trigonal Al2Mo4O9 in P-3c1, transition: Néel by HSE06 fit to orders -> mean-field Néel temperature T_N from HSE06 energy mapping 2898 K, Curie–Weiss temperature Θ_CW from a spin-model fit to HSE06 energies of magnetic orders -3276 K, magnon band width W_mag (HSE06 fit to spin configurations) 508 meV, magnon velocity from HSE06 energy mapping 152.1 km/s
hexagonal Ge4HfMn4Nb3 in P-62m by LDA (remark: the magnetic order is undecided) -> highest magnetic moment on any atom 1.25 Bohr magnetons, μ_0M 0.00 T, absolute value of the spin polarization at E_F 1 %, energy gain of the FM state over the most stable alternative spin configuration -33 meV per magnetic atom
Cu3NiO6 in R-3m by r²SCAN+U -> magnetic moment per atom 0.10 Bohr magnetons per atom
trigonal BiO6SnTl in P312 by HSE -> calculated E_g 0.89 eV
trigonal CPt3Te in P-3m1 by r²SCAN+rVV10 -> ΔH_f 0.00 eV atom⁻¹
CuRuO5 in Cmcm by r²SCAN+rVV10 -> highest magnetic moment on any atom 0.36 Bohr magnetons, μ_0M 0.00 T, energy gain of the FM state over the most stable alternative spin configuration -30 meV per magnetic atom
tetragonal As4Ba3Hg2Mn4 in I4/mmm by r²SCAN -> highest magnetic moment on any atom 3.94 Bohr magnetons, μ_0M 0.00 T, absolute value of the spin polarization at E_F 0.00 %, energy gain of the FM state over the most stable alternative spin configuration -365 meV per magnetic atom
trigonal N3ScVY in P3m1, double counting: fixed, bands: pbesol, kelvin: 600 by PBEsol+DMFT at 600 K with a fixed double counting, paramagnetic -> gap in the paramagnetic DMFT spectral function 0.0 eV, DMFT mass enhancement 1.99, γ_DMFT per f.u. 9.3 mJ/(mol K²), maximum persistent local magnetic moment along one axis in the paramagnetic state (DMFT) 0.88 Bohr magnetons, maximum instantaneous local moment along a single axis (DMFT) 1.93 Bohr magnetons